First-principles data

We ran HSE06 hybrid DFT on wurtzite GaN with Fe on 4.17% of the cation sites (stress-free, one quasi-random Ga46Fe2N48 cell) (remark: the same calculation in r2SCAN+rVV10 missed its lab check) and found that its in-plane optical dielectric constant (perpendicular to c) is 5.20 and its electronic dielectric constant along [0001] is 5.34.
We ran r2SCAN meta-GGA on wurtzite AlN doped with 8.33% Fe on the cation sites (unstressed, disorder represented by a single Al<sub>44</sub>Fe<sub>4</sub>N<sub>48</sub> quasirandom cell) (remark: the same calculation in r2SCAN+rVV10 missed its lab check) and found that its in-plane optical dielectric constant (perpendicular to c) is 4.55 and its electronic dielectric constant along [0001] is 4.77.